Computed values

A (001)-cut slab of Ni1 Si1 (about 11 Å thick, with Al for the outermost Si) was studied in DFT-LDA, where its work function equals 3.98 eV.